| Compound | Space group | System | Method | Remark | Result |
|---|---|---|---|---|---|
| one aluminum atom on an unsupported 1H-phase MoS2 monolayer with one sulfur vacancy on the upper side | - | - | HSE06+rVV10 on r²SCAN+rVV10 geometries | the same calculation in r2SCAN+rVV10 missed its lab check | E_sheet + E_free atom − E_sheet+atom at the most stable site 3.28 eV; saddle-point energy for permeation relative to the free atom 0.76 eV; ΔE at the most stable site, relative to an adatom on the defect-free sheet -1.60 eV; transition-state energy of through-layer migration, adatom on the pristine layer as reference 2.44 eV |
| Cu | Fm-3m | Mo-Cl pair (Mo on Cu's site and Cl on Cu's site), 108-site supercell, 2.44 Å apart, on lattice sites 2.53 Å apart, sharing 4 host neighbours | DFT-r2SCAN | this method missed its lab check on indium's pairs in Cu and Ag | binding energy Eb (positive values indicate an attractive interaction) 0.077 eV |
| one calcium atom on an unsupported 1H-phase WS2 monolayer with one sulfur vacancy on the upper side | - | - | rev-vdW-DF2 on r²SCAN+rVV10 geometries | the same calculation in r2SCAN+rVV10 missed its lab check | E_sheet + E_free atom − E_sheet+atom at the most stable site 3.07 eV; saddle-point energy for permeation relative to the free atom 5.32 eV; ΔE at the most stable site, relative to an adatom on the defect-free sheet -2.21 eV; transition-state energy of through-layer migration, adatom on the pristine layer as reference 6.18 eV |
| lone Pb atom on a substrate-free pristine GaS single layer | - | - | r²SCAN+rVV10 | this method missed its lab check | E_sheet + E_free atom − E_sheet+atom at the most stable site 0.76 eV; saddle-point energy for permeation relative to the free atom 2.21 eV; energy change on moving one Pb atom from the bulk to its most stable site 2.34 eV; saddle-point energy for Pb permeation through the sheet, relative to bulk Pb 5.32 eV |
| aluminum | Fm-3m | interstitial O paired with Mg substituting for Al, 108 atoms in the defect-free supercell | RPBE on rescaled r²SCAN geometries | not checked against measurements; takes r2SCAN's k-mesh correction, which is too large for this functional | Eb of the most stable configuration found (Eb > 0 for attraction) 0.214 eV |
| one Mn atom on free-standing graphene with a divacancy whose 4 rim atoms are replaced by O | - | - | RPBE on r²SCAN+rVV10 geometries | the same calculation in r2SCAN+rVV10 missed its lab check | E_sheet + E_free atom − E_sheet+atom at the most stable site 0.38 eV; saddle-point energy for permeation relative to the free atom 0.38 eV; ΔE at the most stable site, relative to an adatom on the defect-free sheet -0.61 eV; transition-state energy of through-layer migration, adatom on the pristine layer as reference 0.14 eV |
| one V adatom on free-standing graphene with a H-saturated four-atom hole (one C and its three neighbours removed), one H per each of 6 edge atoms | - | - | r²SCAN+rVV10 | this method missed its lab check | E_sheet + E_free atom − E_sheet+atom at the most stable site 2.34 eV; energy change on moving one V atom from the bulk to its most stable site 2.57 eV; ΔE at the most stable site, relative to an adatom on the defect-free sheet -1.26 eV |
| single Cs atom on freestanding single-vacancy (SV) graphene, one C atom removed | - | - | rev-vdW-DF2 on r²SCAN+rVV10 geometries | the same calculation in r2SCAN+rVV10 missed its lab check | E_sheet + E_free atom − E_sheet+atom at the most stable site 2.60 eV; saddle-point energy for permeation relative to the free atom 7.61 eV; ΔE at the most stable site, relative to an adatom on the defect-free sheet -1.07 eV; transition-state energy of through-layer migration, adatom on the pristine layer as reference 9.14 eV |